Computed values

According to vdW-DF-cx, SnSc2Te4 in R3m, rhombohedral has an E_form of -0.95 eV per atom.

According to r2SCAN meta-GGA, W5Te8 in C2/m, monoclinic has an average volume per atom of 24.1 A^3/atom.